First-principles data

## clean (001) face of HfO<sub>2</sub> in the monoclinic phase, surface O atom (bonded to H and 2 Hf; donating an H bond to F; 0.1 Å above the adsorbate-free surface's top heavy atom) beside reacted HF (split into F (on Hf) and H (on O)), coverage 0.95 per nm²
r²SCAN+rVV10 results
remark: the surface is metastable, as it has a lower form; other products may be lower
bond distance R(O–H): 0.97 Å
min. O-Hf bond distance: 2.07 Å
longest O–Hf bond length: 2.19 Å
H···F hydrogen-bond length (as donor): 1.94 Å

## amorphous SiO<sub>2</sub> surface with Si-CH<sub>3</sub> species at an areal density of 4.1 nm⁻², O atom (in CH2O2; bonded to H and C) of reacted HCOOH (turned into C2H5O2 (with CH3 from the slab, on Si)), coverage 0.69 per nm²
r²SCAN+rVV10 results
remark: one small patch, and a learned potential made the glass; other products may be lower
bond distance R(O–H): 0.97 Å
bond distance R(O–C): 1.41 Å
height along the surface normal, measured from the adsorbate-free slab's topmost heavy atom: -1.3 Å

## Ir(111), with a quarter layer of O in fcc hollows (2×2), surface O atom (bonded to H and 2 Ir; donating an H bond to F; 0.4 Å above the adsorbate-free surface's top heavy atom) beside reacted HF (split into F (on Ir) and H (on O)), coverage 0.98 per nm²
r²SCAN+rVV10 results
remark: other products may be lower
bond distance R(O–H): 1.00 Å
bond distance R(O–Ir): 2.11 Å
H···F hydrogen-bond length (as donor): 1.61 Å

## amorphous Al2O3 with 7.2 OH per nm², surface O atom (bonded to H and Al, and to Al of the adsorbate; 0.2 Å below the adsorbate-free surface's top heavy atom) beside reacted AlMe3 (split into C2H6Al (on O) and CH3 (on Al)), coverage 0.90 per nm²
r²SCAN+rVV10 results
remark: one small patch, and a learned potential made the glass; the surface is metastable, as it has a lower form; other products may be lower
bond distance R(O–H): 0.96 Å
bond distance R(O–Al): 1.81 Å
O–Al(ads) bond length: 1.89 Å

## clean (010) face of orthorhombic NiSi (Pnma, shortest axis b), O atom (bonded to H, and to Si of the surface) of intact adsorbed OH, coverage 0.89 per nm²
r²SCAN+rVV10 results
remark: the thin slab distorts; the surface is metastable, as it has a lower form
bond distance R(O–H): 0.96 Å
adsorbate–substrate bond distance d(O–Si): 1.65 Å
height along the surface normal, measured from the adsorbate-free slab's topmost heavy atom: 1.7 Å

## hydroxylated monoclinic ZrO2(-111), with 4.5 bridging OH per nm², surface O atom (bonded to H and Zr, and to Zr of the adsorbate; 0.2 Å above the adsorbate-free surface's top heavy atom) beside the adsorbed product of the step (O)2Zr(NMe2)2* + H2O → (O)2Zr(NMe2)(OH)* + HNMe2 (earlier: Zr(NMe2)4 binds at O-H and loses NMe2 as HNMe2, then the grafted group loses NMe2 as HNMe2 to another O-H), coverage 0.75 per nm²
r²SCAN+rVV10 results
remark: the product may have lower forms
bond distance R(O–H): 0.96 Å
bond distance R(O–Zr): 2.25 Å
O–Zr(ads) bond length: 2.30 Å

## (OH + H)/Si(100)-(2×1) (one pair per dimer, all OH on one side of the row), O atom (in a molecule with no bond to the surface; bonded to H and C; accepting an H bond from O, donating an H bond to O) of intact adsorbed EtOH, coverage 0.85 per nm²
r²SCAN+rVV10 results
bond distance R(O–H): 0.98 Å
bond distance R(O–C): 1.43 Å
accepted H-bond length (H···acceptor, O donor): 1.64 Å
H···O hydrogen-bond length (as donor): 1.79 Å
height along the surface normal, measured from the adsorbate-free slab's topmost heavy atom: 1.4 Å

## amorphous InGaZnO4 with 6.9 OH per nm², surface O atom (bonded to H and Ga, and to Ta of the adsorbate; 0.3 Å below the adsorbate-free surface's top heavy atom) beside the adsorbed product of the step O-TaCl4* + H2O → O-TaCl3(OH)* + HCl (earlier: TaCl5 binds at O-H and loses Cl as HCl), coverage 0.86 per nm²
r²SCAN+rVV10 results
remark: one small patch, and a learned potential made the glass; the surface is metastable, as it has a lower form; the product may have lower forms
bond distance R(O–H): 0.97 Å
bond distance R(O–Ga): 1.89 Å
O–Ta(ads) bond length: 2.18 Å

## clean cubic TaN(100) in a distorted geometry, O atom (bonded to H and C, and to Ta of the surface; donating an H bond to O) of intact adsorbed hexafluoroacetylacetone (enol), coverage 0.65 per nm²
r²SCAN+rVV10 results
remark: the thin slab distorts; the surface is metastable, as it has a lower form
bond distance R(O–H): 0.98 Å
bond distance R(O–C): 1.49 Å
adsorbate–substrate bond distance d(O–Ta): 2.28 Å
H···O hydrogen-bond length (as donor): 1.97 Å
height along the surface normal, measured from the adsorbate-free slab's topmost heavy atom: 1.5 Å

## clean Ru(0001), O atom (bonded to H and C, and to Ru of the surface) of intact adsorbed BuOH, coverage 0.99 per nm²
r²SCAN+rVV10 results
bond distance R(O–H): 0.97 Å
bond distance R(O–C): 1.45 Å
adsorbate–substrate bond distance d(O–Ru): 2.24 Å
height along the surface normal, measured from the adsorbate-free slab's topmost heavy atom: 2.3 Å

## hydroxylated wurtzite ZnO(0001), with 5.6 bridging OH per nm², surface O atom (bonded to H and 2 Zn; accepting an H bond from O; 0.2 Å above the adsorbate-free surface's top heavy atom) beside reacted H2S (split into SH (on Zn) and H (on O)), coverage 0.92 per nm²
r²SCAN+rVV10 results
remark: the slab has an unscreened polarization field; other products may be lower
bond distance R(O–H): 0.96 Å
min. O-Zn bond distance: 2.08 Å
longest O–Zn bond length: 2.11 Å
accepted H-bond length (H···acceptor, O donor): 1.66 Å

## bare Mo(110), O atom (bonded to H and C, and to Mo of the surface) of intact adsorbed EtCOOH, coverage 0.89 per nm²
r²SCAN+rVV10 results
bond distance R(O–H): 0.97 Å
bond distance R(O–C): 1.44 Å
adsorbate–substrate bond distance d(O–Mo): 2.24 Å
height along the surface normal, measured from the adsorbate-free slab's topmost heavy atom: 2.2 Å